Simulation summary

Q: What does TASK give for Sn2PtS5Se in P3m1?
A: The calculated band gap E_g is 1.25 eV.

Task: estimate the MS1 result for NbMoSi4 in C2/m.
Answer: density of states within about 0.2 eV of the Fermi energy 0.271 states/eV per atom